First-principles data

Q: What does DFT (r2SCAN) give for the (100) surface of PtZrSi2 (Pmn21) (8.1 Å slab)?
A: The work function is 4.16 eV.

Task: estimate the DFT (r2SCAN) result for a sheet of VMoS4 (Pmma) (2-layer slab).
Answer: work function 6.12 eV

Q: What does PBEsol+D3(BJ) give for a sheet of InSbTe3 (R3m) (2-layer slab) (remark: doubtful)?
A: The work function is 5.11 eV.

Q: What does DFT (LDA) give for the (010) surface of Zr3CN2 (Immm) (6.9 Å slab)?
A: The work function is 2.79 eV.